Formula  System  Method  Result
Si(001)-(2×1):H surface, apart from the reacting sites  reaction SiH3CH3(g) → SiH2CH3* + H* (dissociative adsorption; SiH2CH3 goes to the Ge atom and H to the Si atom) at the two atoms of one dimer (bare Si and bare Ge), 2.36 nm² surface cell  r2SCAN+rVV10  d(Si-Ge) of the new bond, product 2.39 angstrom; d(H-Si) of the new bond, product 1.49 angstrom
Ge(001)-(2×1):H surface, apart from the reacting sites  reaction SiH2Cl2(g) → SiH2Cl* + Cl* (dissociative adsorption) at the two atoms of one dimer (bare Ge and bare Ge), 2.56 nm² surface cell  r2SCAN+rVV10  d(Si-Ge) of the new bond, product 2.37 angstrom; d(Cl-Ge) of the new bond, product 2.20 angstrom